Task: estimate the PBEsol ΔSCF on r²SCAN+rVV10 geometries result for a C atom (in CH3; bonded to 3 H, and to O of the surface) of reacted GaMe3 (split into C2H6Ga (on O) and CH3O (with O from the slab, with no bond to the surface)) on clean (111)-oriented Cu2O surface (adsorbed at an areal density of 0.81/nm²) (remark: its lab check passed, but had no case like this; another termination may be more stable; the surface is metastable, as it has a lower form; includes a rearrangement of the slab; other products may be lower; less sure, as electrons probably drifted into a level that the hole pulls down).
Answer: binding energy Eb of the carbon 1s level with respect to the vacuum level of the surface without adsorbates (calibrated to one measured line) 291.03 eV

Q: What does HSE06 on r²SCAN+rVV10 geometries give for Sc-doped polar orthorhombic (Pca2_1) ZrO2 with Sc on 6.25% of cation sites, compensating vacancies on 1.56% and uncompensated vacancies on 3.12% of the O sites (σ = 0, Zr30Sc2O61 SQS (one configuration), homogeneous P reversal through Pbcm, O anions traversing the metal planes) (remark: not checked against measurements)?
A: The polarisation switching barrier is 163.3 meV per formula unit.

Task: estimate the PBE0-D3(BJ)/SMD//B3LYP-D4 result for the aqueous oxidation of the Si-Si bond of SiHF2-SiH3 (a silicon cluster model) by H2O2 with F⁻ (stepwise oxidation mechanism, with 3 additional explicit waters, etchant as a preformed complex at 1 M) (remark: this method missed its lab check).
Answer: ΔG(separated reactants → reactant complex) at 25 °C 20.9 kJ mol⁻¹, G_rel of the 1st intermediate (adduct, T = 25 °C, referenced to separated reactants) 8.6 kJ mol⁻¹, ΔG‡ of TS2 (3 H transfers) measured from the separated reactants at 25 °C 26.5 kJ mol⁻¹, free energy of intermediate 2 (an adduct) with respect to the isolated reactants at 25 °C 3.4 kJ mol⁻¹, Gibbs energy of the third transition state relative to the separated reactants (Si-O forms, Si-Si breaks, O-O breaks and 3 H transfers, 25 °C) 29.7 kJ/mol and Gibbs free energy of the product complex relative to the separated reactants at 25 °C -539.3 kJ mol⁻¹

Q: What does r²SCAN+rVV10 give for diamond(111), with one H on each top C atom, after replacing 18.3 H per nm² by F (periodic surface cell, 0.88 nm² in area) (remark: this method missed its lab check on level shifts)?
A: The E_VBM − E_vac for the upper half of the slab is -8.11 eV.